Simulation summary

compound; case; method; lowest Hirshfeld spin population on one acetonitrile ligand; highest Hirshfeld spin population on one acetonitrile ligand
gaseous MoCl(NCMe)2; name: bis(acetonitrile)chloromolybdenum; ωB97X-D3(BJ); 0.11; 0.26